Crystal; Symmetry; Case; Theory; Remark; Result
monoclinic tin germanide Sn5Ge7; Cm, No. 8; -; DFT-r2SCAN; -; mean density of states in a window of roughly ±0.4 eV centred on EF 0.063 states/eV per atom
orthorhombic CdLa2O2PSbZn; I212121, No. 24; -; DFT-HSE06; doubtful: it includes the strain energy of another functional's geometry; mixing enthalpy with respect to P-4m2 La2CdZnSb2O2 and P-4m2 La2CdZnP2O2 18.76 meV atom⁻¹
tetragonal strontium magnesium platinum silicide SrMg2PtSi (100); I4mm, No. 107; film thickness 11.0 Å; DFT-PBEsol; -; surface formation energy 1.11 J m⁻²
orthorhombic Br2Cl2CuInTl; Cmcm, No. 63; -; OFR2; -; theoretical E_gap 0.00 eV
cubic cobalt gold nitride Co3AuN; Pm-3m, No. 221; substitutional manganese impurity at the gold site (MnAu), sublattice concentration 1/8; WC; -; "mean density of states in a window of roughly ±0.4 eV centred on EF 1.067 states/eV per atom; degree of spin polarisation around EF -55.86 %; M_tot per cell 35.41 μ_B; maximum local spin moment 3.417 μ_B"
Sc2AlP3; C222; -; PET-OMAD-S (machine-learned potential); -; Debye temperature from elastic constants 252.1 K
V5MoSi2; P-4m2; Zr substituting for V (site 1 of 2), 1 in 20; DFT-r2SCAN; -; energy of substitution 1.52 eV
monoclinic indium fluoride In2F3 (110); C2/m, No. 12; film thickness 8.2 Å; DFT-r2SCAN; -; EA 3.64 eV